- InGaZnO₄ in the amorphous state, Zn atom (with a share of the trapped electrons; neighbours O at 1.94 and 2.13 Å; H at 1.86 Å; nearest metal Ga at 2.46 Å; 1.75 Å from the defect) at an O vacancy holding one H (charge -1; as H on metal; the missing O was bonded to 1 In, 2 Ga and 1 Zn; nearest metals Zn at 1.8 Å, Ga at 2.2 Å, Ga at 2.4 Å, In at 2.5 Å and Ga at 2.9 Å): r²SCAN (remark: not checked against measurements; a learned potential made the glass; it may ionize in a larger cell; metals trap two of the electrons, and in HSE06 such forms are almost never as stable as charge +1; includes a lasting rearrangement of the glass; without the cell's charged background, about 0.2 eV higher per unit of positive charge; with the core hole its sign may differ) Zn 1s binding energy shift without final-state effects, relative to the Zn average in the defect-free film 1.29 eV, ΔE_B(Zn 1s, initial state) with respect to the same site in the defect-free cell 1.32 eV